compound & space group & system & method & result \\
\hline
CoTaO3 & R-3 & on the lattice of CoVO3 & SCAN+rVV10 & largest spin moment on one atom 1.897 μB \\
GaAlP2 & R-3m & - & DFT (PBEsol) & lattice constant a 3.837 Å; lattice constant c 38.70 Å; density 3.203 g/cm³; mean distance to the nearest neighbour 2.294 Å; shortest distance from Al to its first shell of neighbours 2.380 Å; longest distance from Al to its first shell of neighbours 2.593 Å \\
FeLa$_2$O$_6$Zn & R$\bar{3}$, no. 148 & - & AM05 & net moment 0.20 μB/atom \\
Ca2AlAsO6 & Fm-3m & - & AFQMC & cohesive energy 5.417 eV/atom \\